Calculated properties

formula & space group & method & result \\
\hline
GeTe$_{2}$O$_{6}$ & C2/c, no. 15 & r2SCAN & gap slope with pressure -34.0 meV/GPa; computed gap slope with log volume 0.18 eV; computed least direct gap slope with log volume 0.48 eV; hydrostatic bulk modulus 5.2 GPa \\
C4H4Li2O6 & C2221 & r²SCAN+rVV10 & gap slope with pressure -70.1 meV/GPa; computed gap slope with log volume 2.08 eV; computed least direct gap slope with log volume 2.51 eV; hydrostatic bulk modulus 29.6 GPa \\
Bi$_{5}$O$_{7}$I & C2/m, no. 12 & r²SCAN+rVV10 & gap slope with pressure -19.9 meV/GPa; computed gap slope with log volume 0.85 eV; hydrostatic bulk modulus 42.4 GPa \\
AgC$_{3}$O$_{4}$N & Pbca, no. 61 & r2SCAN & gap slope with pressure -84.7 meV/GPa; computed gap slope with log volume 2.53 eV; computed least direct gap slope with log volume 2.53 eV; hydrostatic bulk modulus 29.9 GPa \\